Ru(PhEt)(chd) adsorbed on Ru(10-15) precovered with 5.9 NH per nm², 1.69 nm² cell, PhEt: ethylbenzene, chd: 1,3-cyclohexadiene
functional: optB88-vdW//rev-vdW-DF2
remark: the same calculation in rev-vdW-DF2 missed its lab check on clean surfaces; a bond is so stretched that an adsorbate may be little more than its pieces; the layer rearranges into a higher form than its reference, and a lower one may exist; an adsorbate's ring lies on the surface, and has nearly left its metal; it may split as it lands; an adsorbed state may be short-lived; the search may have missed a lower arrangement of the layer
ΔE$_{ads}$ relative to the clean surface (positive = weaker adsorption): 2.51 eV